First-principles data

Within HSE06, In<sub>2</sub>P<sub>2</sub>S<sub>2</sub>Te<sub>5</sub>Se [P1] (uniaxially strained by +1% along [010]) is found to have a computed band gap of 1.44 eV.
Within MS-PBEl, Ca4Pt2FeNiN2 [I4/mmm] is found to have a computed band gap of 0.00 eV.
Within rev-vdW-DF2, La2PtTe [R-3m] is found to have a computed band gap of 0.00 eV.
Within PBEsol, GeSi7 [R3] is found to have a computed band gap of 0.00 eV.
Within evGW0@r²SCAN, Al<sub>2</sub>Si<sub>2</sub>AsP [Cm] is found to have a computed band gap of 1.67 eV.
Within HSE06, B<sub>7</sub>P<sub>2</sub>Bi<sub>3</sub>Sb<sub>2</sub> [R3m] (under an applied pressure of 7.5 GPa) is found to have a computed band gap of 0.62 eV.
NbZr<sub>3</sub>Ti<sub>2</sub>N<sub>6</sub> [P-3m1] was studied in HSE12, where its computed band gap equals 0.00 eV.
Ga4PAs2Sb [I-4] (-2% uniaxial strain along [110]) was studied in HSE06, where its computed band gap equals 1.10 eV.
Within HSE12s, MnCo2Sn [Fm-3m] (+3.38% shear strain between [110] and [001]) is found to have a computed band gap of 0.00 eV.
Ba<sub>2</sub>GaO<sub>3</sub>Cl [P4/nmm] (keeping the Ba<sub>2</sub>InO<sub>3</sub>Cl lattice) was studied in r²SCAN, where its computed band gap equals 1.96 eV.
NaIn2GaI4 [P2/m] (+0.75% uniaxial strain along [001]) was studied in mBJ, where its computed band gap equals 1.79 eV.
Within r²SCAN+D3(BJ)-ATM, β-TaNO [P21/c] is found to have a computed band gap of 2.35 eV. As measured, TaNO (P21/c) has a band gap of 2.4 eV (powder, metal-loaded photocatalyst).
Cs<sub>2</sub>OsO<sub>2</sub>F<sub>4</sub> [C2/m] (uniaxially strained by +2.4% along [001], zero transverse strain) was studied in DD-r²SCANH, where its computed band gap equals 5.69 eV.
Within HISS, MgCd<sub>2</sub>Zn<sub>2</sub>Te<sub>5</sub> [I-4m2] is found to have a computed band gap of 2.43 eV.
Within r²SCAN+D3(BJ), SrPdO3 [C2/m] is found to have a computed band gap of 1.72 eV.
Within HSE06, SnGe3Se4 [Pm] is found to have a computed band gap of 1.19 eV.
Cu<sub>4</sub>TiTeS<sub>3</sub> [Cm] was studied in PBEsol, where its computed band gap equals 1.05 eV.
Within HSE06, CdTe [R3m] is found to have a computed band gap of 1.55 eV. Measurements on CdTe (F-43m) find a band gap of 1.4 eV (p-type electrode).
Li2MgPbSe3S [P1] was studied in LDA, where its computed band gap equals 1.03 eV.
Cd<sub>2</sub>ZnS<sub>2</sub>Te [I-4m2] was studied in HSE06, where its computed band gap equals 1.45 eV.
Within r²SCAN+D3(BJ)-ATM, SnGeSiO6 [P312] is found to have a computed band gap of 3.14 eV.
Within HSE06, MoAl [Pm-3m] is found to have a computed band gap of 0.00 eV.
Hf<sub>2</sub>Ta<sub>2</sub>CN<sub>3</sub> [Cmmm] (keeping the Hf<sub>2</sub>Zr<sub>2</sub>CN<sub>3</sub> lattice) was studied in GAM, where its computed band gap equals 0.00 eV.
1T-TiS2 [P-3m1] (+3.38% shear strain between [11-20] and [1-100]) was studied in LDA, where its computed band gap equals 0.00 eV. In the lab, unstrained TiS2 (CdI2 type, P-3m1) shows a band gap of 0.3 eV (single crystal).
Within mBJ, Al2CO [P-4m2] (+1% biaxial strain in the (001) plane) is found to have a computed band gap of 2.27 eV.
AgCuHgSnTe<sub>4</sub> [I-4] (under an applied pressure of 6 GPa) was studied in r²SCAN+rVV10+SOC, where its computed band gap equals 0.00 eV.
Within DD-r²SCANH, In<sub>2</sub>AlGaP<sub>2</sub>Sb<sub>2</sub> [Cm] is found to have a computed band gap of 1.09 eV.
Within PBEsol+D3, monoclinic InSe is found to have a computed band gap of 0.94 eV. When InSe (phase not stated) is measured, the band gap is 1.2 eV (direct, bulk).
Within HISS, CaAgP [P63/mmc] is found to have a computed band gap of 1.11 eV.
Within HSE06+D3(BJ), SnZnSe<sub>2</sub> [R3m] (under an applied pressure of 4 GPa) is found to have a computed band gap of 0.44 eV.
Lu<sub>3</sub>InS [Pm-3m] was studied in LAK, where its computed band gap equals 0.00 eV.
Within HISS, Ca<sub>3</sub>PbS<sub>4</sub> [P4/mmm] is found to have a computed band gap of 1.88 eV.